Ba2CaZnC4O12 [Pm] was studied in DFT-PBEsol, where its lowest optical phonon at the zone centre (negative if imaginary) equals -73.74 cm⁻¹, its mean electronic relative permittivity equals 3.068 and its long-wavelength refractive index (mean over directions) equals 1.752.
ZnSiSbAs [I2<sub>1</sub>2<sub>1</sub>2<sub>1</sub>] was studied in DFT-PBEsol, where its mean electron mass equals 0.05 electron masses.
Cl<sub>3</sub>F [Cmc2<sub>1</sub>] was studied in TASK, where its computed smallest direct gap equals 3.561 eV.
Within hybrid DFT (HSE06), Al<sub>2</sub>Ga<sub>5</sub>As<sub>4</sub>Sb<sub>3</sub> [R3m] (ε<sub>biax</sub> = -1% in the (10-10) plane) is found to have a computed band gap of 0.28 eV.
Cd<sub>3</sub>BeSe<sub>2</sub>Te<sub>2</sub> [Pmm2] (in the BeMg<sub>3</sub>Se<sub>2</sub>Te<sub>2</sub> lattice) was studied in DFT (r2SCAN), where its mean distance to the nearest neighbour equals 2.559 Å and its mean distance from the Cd site to its 4 nearest neighbours equals 2.682 Å.
RuCo<sub>2</sub>Si<sub>2</sub> [I4/mmm] (ε<sub>biax</sub> = -1% in the (001) plane) was studied in optB88-vdW, where its density of states within about 0.2 eV of the Fermi level equals 1.212 states/eV per atom.
Within SG4, SrMg5P4 [P-3m1] (remark: without LO-TO splitting) is found to have a top optical phonon of 347 cm⁻¹.
Mg2Zr2Cd [I4/mmm] was studied in hybrid DFT (HSE06), where its lowest optical phonon at the zone centre (negative if imaginary) equals 96.28 cm⁻¹.
Within DFT-PBEsol, Nb6SnIr [Pm-3] (remark: doubtful: the cell and its end members may not have kept one structure) is found to have an energy of mixing from Nb3Ir and Nb3Sn in the Pm-3n structure of 35.33 meV/atom.
CoSiN<sub>2</sub> [P6<sub>3</sub>/mmc] was studied in DFT-PBEsol, where its lowest optical phonon at the zone centre (negative if imaginary) equals 94.79 cm⁻¹.
ZrAgIn [Cmcm] was studied in SG4, where its computed band gap equals 0.00 eV.
Within PET-OMAD-S+D3(BJ) (machine-learned potential), 3R-indium monoselenide (+3% [1-100]/[0001] shear strain) is found to have a lowest optical phonon at the zone centre (negative if imaginary) of 42.87 cm⁻¹.
Within DFT (r2SCAN), BeRbK<sub>3</sub>P<sub>2</sub> [R3m] (remark: doubtful) is found to have a hole mass (harmonic mean over directions) of 2.981 m_e.
triclinic Rb₂SeSO₅ [P1, No. 1] was studied in evGW0@r2SCAN, where its computed smallest direct gap equals 7.386 eV.
NbTiAs [P4/nmm] was studied in DFT-PBEsol (remark: without LO-TO splitting), where its top optical phonon equals 310 cm⁻¹.
Sn2Sc2Se5 [P-3m1] was studied in r2SCAN+rVV10, where its energy of formation equals -1.22 eV per atom.
fluorite-type SrCl2 [Fm-3m] (-0.8% uniaxial strain along [110]) was studied in r2SCAN+D3(BJ) (remark: without LO-TO splitting), where its top optical phonon equals 190 cm⁻¹.
Al<sub>3</sub>BP<sub>3</sub>Sb [Amm2] was studied in DFT (r2SCAN), where its energy of formation equals -0.40 eV per atom.
Zn<sub>2</sub>RuSc [I4/mmm] (in the YRuZn<sub>2</sub> lattice) was studied in DFT (r2SCAN), where its mean distance to the nearest neighbour equals 2.858 Å and its mean distance from the Sc site to its 12 nearest neighbours equals 2.871 Å.
Within TPSSh, Mn<sub>2</sub>CuAs<sub>2</sub>O<sub>8</sub> [P-1] is found to have a largest spin moment on one atom of 4.566 μB.
ZnNb<sub>2</sub>Sc [P4/mmm] was studied in LDA (VWN), where its density of states within about 0.2 eV of the Fermi level equals 1.121 states/eV per atom.
Within M06-HF, α-Bi<sub>2</sub>SeO<sub>5</sub> (ε<sub>biax</sub> = +1.5% in the (001) plane) is found to have a computed smallest direct gap of 10.32 eV.
ordered In<sub>0.75</sub>Ga<sub>0.25</sub>Se<sub>0.75</sub>S<sub>0.25</sub> [Cm] (external pressure of 4 GPa) was studied in r2SCAN0, where its computed smallest direct gap equals 2.245 eV.
GaV<sub>3</sub>O<sub>6</sub> [R3] (in the ScV<sub>3</sub>O<sub>6</sub> lattice) was studied in HISS, where its largest spin moment on one atom equals 1.711 μB.
ScAcSeO<sub>6</sub> [P312] was studied in HSE12+SOC, where its computed band gap equals 4.46 eV.
Within DFT-PBEsol, PtCs<sub>2</sub>S<sub>2</sub> [Immm] is found to have a static permittivity of 10.0.
ordered Ca<sub>2</sub>Pd<sub>2</sub>Mg<sub>0.5</sub>Zn<sub>0.5</sub> [C2/m] was studied in hybrid DFT (HSE06), where its density of states within about 0.2 eV of the Fermi level equals 0.323 states/eV per atom.
Ge<sub>4</sub>S<sub>7</sub>O [P1] was studied in DFT-PBEsol, where its energy of formation equals -0.43 eV per atom.
Al<sub>2</sub>Mg<sub>2</sub>CaN<sub>4</sub> [Cm] was studied in DFT (r2SCAN), where its lowest optical phonon at the zone centre (negative if imaginary) equals 123.8 cm⁻¹, its mean electronic relative permittivity equals 4.765 and its long-wavelength refractive index (mean over directions) equals 2.183.
Within PET-OMat-S+D3(BJ) (machine-learned potential), ordered CuScS<sub>0.5</sub>Te<sub>1.5</sub> [C2] (ε<sub>biax</sub> = +1.5% in the (100) plane) is found to have a volume of 22.6 Å³ per atom.
Within MACE-MPA-0 (machine-learned potential), In2Ga2S5Se [C2] is found to have a lowest optical phonon at the zone centre (negative if imaginary) of 43.75 cm⁻¹.
Al<sub>2</sub>MgGeN<sub>4</sub> [I-42m] was studied in DD-PBE0, where its computed smallest direct gap equals 5.064 eV.